SiO2/4H-SiC structure (polar faces) after nitridation, C atom (bonded to 4 Si at 1.87 to 1.90 Å; 2.4 Å from the defect's centre; 3.3 Å into the 4H-SiC from the interface at the C face (000-1) of 4H-SiC) at interstitial H (charge 0; spin moment 1 μB; 2.1 Å into the 4H-SiC from the interface at the C face (000-1) of 4H-SiC) in a stack | r2SCAN ΔSCF on HSE06 geometries (remark: atoms' shifts narrowly missed their lab check; one small model of the interface; the mean of any spin-split line) | C 1s chemical shift relative to the same atom in the absence of the defect -0.21 eV
clean Pt(111) surface, C atom (in C2H5Ga; bonded to 3 H and C) of reacted GaEt3 (split into C2H5Ga (on Pt) and 2 × C2H5 (on Pt)), surface coverage 0.94 nm⁻² | PBEsol ΔSCF on r2SCAN+rVV10 geometries (remark: not checked against measurements; other products may be lower; a charge-transfer final state, so the main line may lie higher) | C 1s core-level shift vs. C bonded to 3 H and C in gaseous TEGa (adsorbate-free surface work function added) -0.04 eV
clean Cu(110) surface, C atom (in CH3; bonded to 3 H, and to 2 Cu of the surface) of the adsorbed product of the step AlMe3 → AlMe2* + Me*, surface coverage 0.93 nm⁻² | r2SCAN ΔSCF on r2SCAN+rVV10 geometries (remark: not checked against measurements; the product may have lower forms) | vacuum-referenced C 1s BE shift (adsorbate-free substrate's work function added) from the vapor-phase AlMe3 value for C with bonds to 3 H and Al -1.52 eV | initial-state part of the C 1s shift (relative to C bonded to 3 H and Al in gaseous AlMe3, after adding the adsorbate-free surface's work function) 1.57 eV | final-state (screening) part of the C 1s shift (relative to C bonded to 3 H and Al in gaseous AlMe3, after adding the adsorbate-free surface's work function) -3.09 eV
bare Si(100) in the p(2×2) buckled-dimer reconstruction, C atom (in C6H16NSi; bonded to 3 H and C; one of 4 alike) of reacted SiH3(NiPr2) (split into C6H16NSi (on Si) and H (on Si)), surface coverage 0.85 nm⁻² | PBEsol ΔSCF on r2SCAN+rVV10 geometries (remark: not checked against measurements; other products may be lower) | C 1s binding energy shift relative to C bonded to 3 H and C in gas-phase SiH3(NiPr2) 0.08 eV
4H-SiC [P63mc], Ti-F pair (Ti_Si–F_i), 4H polytype, charge -1, on the Si site with 4 C at 1.89 to 1.90 Å, atom: C with 3 Si at 1.83 to 1.89 Å, 1 Ti at 2.06 Å and 1 F at 2.33 Å, 2.1 Å from the defect | r2SCAN ΔSCF (remark: such values missed their lab check) | C 1s core-level shift relative to the same site in the perfect crystal -0.98 eV | C 1s XPS chemical shift vs. the mean of all carbon sites in the defect-free crystal -1.00 eV | initial-state term of ΔE_B(C 1s) (defective minus perfect crystal, same site) -0.78 eV | core-hole screening component of the carbon 1s XPS chemical shift vs. the same crystallographic site in the defect-free crystal -0.20 eV
clean Rh(111) surface, C atom (bonded to H and 2 C, and to Rh of the surface; one of 4 alike) of intact adsorbed RuCp2, surface coverage 1.01 nm⁻² | RPBE ΔSCF on r2SCAN+rVV10 geometries (remark: not checked against measurements; partly dissociated, with a bond stretched by over 18%; at best metastable, as a reacted form is lower) | C 1s core-level shift relative to C bonded to H, 2 C and Ru in gas-phase RuCp2 (adsorbate-free surface's work function added) -1.31 eV
clean Ru(0001) surface, C atom (bonded to 3 H and C; one of 4 alike) of intact adsorbed Zr(NEtMe)4, surface coverage 0.63 nm⁻² | RPBE ΔSCF on r2SCAN+rVV10 geometries (remark: not checked against measurements) | core-level C 1s binding-energy shift (relative to C bonded to 3 H and C in gaseous Zr(NEtMe)4, after adding the adsorbate-free surface's work function) -0.49 eV
α-cristobalite SiO2(101) with 4.9 single silanols per nm², C atom (in C4H11N2Sb; bonded to 3 H and N; C-N 1.45 Å) of the adsorbed product of the step O-Sb(NMe2)2* + H → O-Sb(NMe2)(NMeCH2)* + H2 (earlier: Sb(NMe2)3 binds at O-H and loses NMe2 as HNMe2), coverage 0.61 per nm² | PBEsol ΔSCF on r2SCAN+rVV10 geometries (remark: not checked against measurements; the product may have lower forms; less sure, as electrons probably drifted into a level that the hole pulls down) | core-level C 1s binding-energy shift (relative to C bonded to 3 H and N in gaseous Sb(NMe2)3) 1.04 eV